When Ti2Nb4C3 (space group P-3m1) is calculated with GGA-PBE, the volume is 14 Å³ per atom.

When SiGe (space group P6_3/mmc) is calculated with GGA-PBE, the volume is 18 Å³ per atom.

We ran rev-vdW-DF2 on W3MoS2Te6 (space group Pm) (uniaxial strain ∥ [100]: -3.6%) and found that its volume is 24 Å³ per atom.

When Ba2CoNbO6 (space group P4/mmm) is calculated with GGA-PBE, the volume is 14 Å³ per atom.

We ran SevenNet-l3i5 (machine-learned potential) on HgZnSe2 (space group P3m1) and found that its volume is 27 Å³ per atom.

We ran GGA-PBE on Sn3Si (space group P-4m2) and found that its volume is 32 Å³ per atom.

When YSeH (space group P-6m2) ((0001) biaxial strain, ε = +1%) is calculated with PET-OMat-S (machine-learned potential), the volume is 17 Å³ per atom.

When ScAlN2 (space group P4/mmm) is calculated with DFT-LDA, the volume is 10 Å³ per atom.

We ran rev-vdW-DF2 on AgSb2AlSe5 (space group P3m1) and found that its volume is 24 Å³ per atom.

When ZnIn2 (space group I4/mcm) (+0.8% uniaxial strain along [001]) is calculated with PET-MAD-S 1.6 (machine-learned potential), the volume is 22 Å³ per atom.

When CuGaSSe (space group Cc) (at 8 GPa) is calculated with GGA-PBEsol, the volume is 18 Å³ per atom.

We ran rigid-ion Morse (force field) on MgZn2O3 (space group P3m1) (+0.75% biaxial strain in the (0001) plane) and found that its volume is 12 Å³ per atom.